First-principles data

We ran HSE06@PBE on rhombohedral potassium hexafluoroarsenate (uniaxial strain ε = +1.5% along [112̄0]) and found that its calculated band gap is 7.3 eV.